According to DFT-PBEsol, MnPtSb (P4_2/mmc) has a computed Eg of 0.00 eV.